VASP (PBEsol) predicts that 4H-SiC, doped with 10^19.2 cm⁻³ Al, grown at 2000 °C with anion share 1 has a log₁₀ of the free-hole density nh in cm⁻³ of 18.44, an acceptor depth of 0.160 eV, a log₁₀ of the solute saturation concentration in cm⁻³ of 20.53 and a supersaturation (μ − μ_sat) of -1.05 eV.
HSE (33% exact exchange) defect energies in mass action gives silver-doped ZnTe with a dopant concentration of 10^20.7 cm⁻³, annealed at 500 °C after growth at 1000 °C, an anion share of 1 and a hydrogen partial pressure of 10^−1 bar a log₁₀ of the free-hole density nh in cm⁻³ of 20.07 and a log10 of the compensating charge density in cm⁻³ of 19.3.